Q: What does r2SCAN+rVV10 give for Br substituting for Te (next to 3 Sc) in Sc2GeSb2Te7 in P-3m1 (1 in 21) (remark: doubtful)?
A: The net spin magnetization integrated over the cell is 1 μB and the maximum site-projected spin moment is 0.205 μB.

Q: What does r2SCAN+rVV10 give for neutral V(Mn) (4-fold site) in monoclinic Cr3Mn3O8 in C2/m, monoclinic (cell size N_atoms = 28) (remark: not the ground state)?
A: The net spin magnetization integrated over the cell is 39 μB and the maximum site-projected spin moment is 4.167 μB.

Q: What does optB88-vdW give for neutral V(Ba) (site 1 of 2) in trigonal Ba3Ru2NiO9 in P-3m1, trigonal (cell size N_atoms = 30) (remark: not the ground state; doubtful: the moment doesn't fit the electron count, so bands are partly filled on this k-mesh)?
A: The net spin magnetization integrated over the cell is 2.445 μB and the maximum site-projected spin moment is 0.912 μB.

Q: What does LDA give for Cr substituting for Ge (site 2 of 2) in Ge3N4 in P31c (1 in 12)?
A: The net spin magnetization integrated over the cell is 2 μB and the maximum site-projected spin moment is 1.922 μB.

Task: estimate the r2SCAN-L result for Ti(V) in orthorhombic MgCuVO4 in Cmcm, orthorhombic (1-in-6 replacement).
Answer: net spin magnetization integrated over the cell 1 μB and maximum site-projected spin moment 0.208 μB

Q: What does HSE06 give for Br(O) (2-fold site) in trigonal Ba5V5O14 in P-3m1, trigonal (1-in-14 replacement) (remark: doubtful)?
A: The net spin magnetization integrated over the cell is 4 μB and the maximum site-projected spin moment is 2.255 μB.

Task: estimate the r2SCAN+rVV10 result for Mo(V) in orthorhombic nickel orthovanadate in Cmce, orthorhombic (1-in-4 replacement).
Answer: net spin magnetization integrated over the cell 11 μB and maximum site-projected spin moment 1.629 μB

Q: What does PBEsol give for neutral V(In) (next to 4 P) in trigonal In2Al6P5As3 in P3m1, trigonal (cell size N_atoms = 64) (remark: doubtful: the moment doesn't fit the electron count, so bands are partly filled on this k-mesh)?
A: The net spin magnetization integrated over the cell is 0.778 μB and the maximum site-projected spin moment is 0.281 μB.

Task: estimate the r2SCAN result for P(O) (2-fold site) in monoclinic InSeO3F in P2_1/m, monoclinic (1-in-12 replacement).
Answer: net spin magnetization integrated over the cell 1 μB and maximum site-projected spin moment 0.453 μB

Q: What does PBEsol give for neutral I(i) in monoclinic Cs5Br3I2 in C2/m, monoclinic (cell size N_atoms = 30)?
A: The net spin magnetization integrated over the cell is 1 μB and the maximum site-projected spin moment is 0.417 μB.

Q: What does optPBE-vdW give for Cl substituting for O (5-fold site) in Na2AuCoO4 in Amm2 (1 in 16) (remark: not the ground state)?
A: The net spin magnetization integrated over the cell is 7 μB and the maximum site-projected spin moment is 1.504 μB.

Q: What does BLYP give for Bi substituting for Te (site 2 of 3) in Cd4SeTe3 in Pc (1 in 12) (remark: doubtful)?
A: The net spin magnetization integrated over the cell is 1 μB and the maximum site-projected spin moment is 0.341 μB.

Q: What does r2SCAN give for Be(Si) (site 1 of 2) in kyanite (Al2SiO5) in P-1, triclinic (1-in-4 replacement)?
A: The net spin magnetization integrated over the cell is 2 μB and the maximum site-projected spin moment is 0.506 μB.

Task: estimate the r2SCAN result for N(O) (site 1 of 3) in monoclinic SrRuP2O8 in C2/m, monoclinic (doped with 12.5% nitrogen).
Answer: net spin magnetization integrated over the cell 1 μB and maximum site-projected spin moment 0.494 μB

Task: estimate the PBEsol result for Pb substituting for B in CuBO2 in I-42d (1 in 10).
Answer: net spin magnetization integrated over the cell 1 μB and maximum site-projected spin moment 0.217 μB

Q: What does LDA give for neutral Be(Li) in hexagonal LiBeAs in P6_3mc, hexagonal (cell size N_atoms = 72) (remark: doubtful)?
A: The net spin magnetization integrated over the cell is 0.001 μB and the maximum site-projected spin moment is 0.000 μB.

Task: estimate the HSE06 result for a neutral O vacancy (next to 1 V) in Y6VO12 in R-3 (38-atom cell).
Answer: net spin magnetization integrated over the cell 0.000 μB and maximum site-projected spin moment 0.000 μB

Task: estimate the r2SCAN+rVV10 result for Mn(Ag) (site 1 of 2) in monoclinic Ag2TeS3 in Cc, monoclinic (1-in-12 replacement).
Answer: net spin magnetization integrated over the cell 4 μB and maximum site-projected spin moment 4.218 μB

Task: estimate the PBEsol result for neutral Hf(i) in cubic Ba2HfZrO6 in Fm-3m, cubic (cell size N_atoms = 40) (remark: doubtful: the moment doesn't fit the electron count, so bands are partly filled on this k-mesh).
Answer: net spin magnetization integrated over the cell 1.778 μB and maximum site-projected spin moment 0.726 μB

Q: What does r2SCAN+rVV10 give for Fe(Os) in monoclinic OsClBr3 in Cc, monoclinic (1-in-6 replacement)?
A: The net spin magnetization integrated over the cell is 16 μB and the maximum site-projected spin moment is 3.840 μB.

Q: What does PBEsol give for N(O) (site 3 of 5) in monoclinic Lu2TiSiO7 in Cm, monoclinic (1-in-21 replacement)?
A: The net spin magnetization integrated over the cell is 1 μB and the maximum site-projected spin moment is 0.498 μB.

Task: estimate the PBEsol+SOC result for Fe(Cu) in delafossite ScCuO2 in R-3m, rhombohedral (1-in-7 replacement).
Answer: net spin magnetization integrated over the cell 2.998 μB, maximum site-projected spin moment 2.894 μB and magnitude of the largest atomic orbital magnetic moment 1.424 μB

Task: estimate the r2SCAN+rVV10 result for Cu(Ga) in zinc-blende gallium(III) phosphide in F-43m, cubic (1-in-27 replacement) (remark: doubtful: the moment doesn't fit the electron count, so bands are partly filled on this k-mesh).
Answer: net spin magnetization integrated over the cell 1.25 μB and maximum site-projected spin moment 0.230 μB

Q: What does PBEsol+U give for Rb6Ag3Cr3Se2Cl16 in P1 (far pair) (remark: doubtful: the run may have ended in a false, metastable or unconverged electronic or spin state)?
A: The net spin magnetization integrated over the cell is 11 μB.

Task: estimate the PBEsol result for Re(Ta) in tetragonal zinc tantalate in P4_2/mnm, tetragonal (1-in-8 replacement).
Answer: net spin magnetization integrated over the cell 2 μB and maximum site-projected spin moment 0.962 μB

Task: estimate the WC result for Mo(Nb) in rhombohedral Ba2LaNbO6 in R-3, rhombohedral (1-in-4 replacement).
Answer: net spin magnetization integrated over the cell 1 μB and maximum site-projected spin moment 0.642 μB

Task: estimate the PBEsol result for Ta(Ge) in stannite Cu2HgGeS4 in I-42m, tetragonal (1-in-4 replacement) (remark: doubtful).
Answer: net spin magnetization integrated over the cell 0.333 μB and maximum site-projected spin moment 0.137 μB

Task: estimate the PBEsol result for P(Si) (site 1 of 5) in trigonal Ti3Si5C8 in P3m1, trigonal (doped with 5% phosphorus) (remark: doubtful: the moment doesn't fit the electron count, so bands are partly filled on this k-mesh).
Answer: net spin magnetization integrated over the cell 0.637 μB and maximum site-projected spin moment 0.040 μB

Task: estimate the r2SCAN+rVV10 result for a neutral H interstitial in Ca5Se4Te in I4/m (30-atom cell).
Answer: net spin magnetization integrated over the cell 1 μB and maximum site-projected spin moment 0.431 μB

Q: What does r2SCAN give for Cl(Se) in monoclinic RbFeSe2 in C2/c, monoclinic (1-in-16 replacement)?
A: The net spin magnetization integrated over the cell is 1 μB and the maximum site-projected spin moment is 3.522 μB.

Task: estimate the PBEsol result for neutral V(As) (next to 1 Al and 3 Ga) in rhombohedral Ga3Al5P4As4 in R3m, rhombohedral (cell size N_atoms = 48) (remark: doubtful: the moment doesn't fit the electron count, so bands are partly filled on this k-mesh).
Answer: net spin magnetization integrated over the cell 0.500 μB and maximum site-projected spin moment 0.052 μB

Q: What does DD-r2SCANH give for neutral V(Sb) in rhombohedral KInSbH in R3m, rhombohedral (cell size N_atoms = 52) (remark: doubtful)?
A: The net spin magnetization integrated over the cell is 1 μB.